First-principles data

- hydrogen loss from adsorbed SiHCl (SiHCl* → SiCl* + H*) on the Ni/Si-terminated NiSi(010) slab with bulk axes b < a < c: optB88-vdW//rev-vdW-DF2 (remark: the same calculation in rev-vdW-DF2 missed its lab check; the saddle has no imaginary mode on a rigid slab) E$_a$ from the adsorbed reactant 0.28 eV
- ring cleavage of surface-bound cyclo[C(CH)CH(O)CHCCCH] to give the open-chain species CHCCHCCCHCHO* on Ru(10-11): r²SCAN+rVV10//rev-vdW-DF2 (remark: the same calculation in rev-vdW-DF2 missed its lab check) E$_a$ from the adsorbed reactant 1.00 eV